Computed values

Calculations on a (001)-oriented Ti2As surface (I4/mmm) (21.1 Å film) with LDA (remark: doubtful: it includes the strain energy of another functional's geometry) yield a surface energy per unit area of 1.75 J/m2. Calculations on a (0001)-oriented Ca4Zn2Al surface (R-3m) (8.4 Å film) with PET-MAD-S 1.6 (machine-learned potential) yield a surface energy per unit area of 0.49 J/m2.